* Ti3InO6 in R3: RPBE (remark: doubtful: it includes the strain energy of another functional's geometry) E_mix (ref. In2O3 and Ti2O3, both R-3c) 75.12 meV atom⁻¹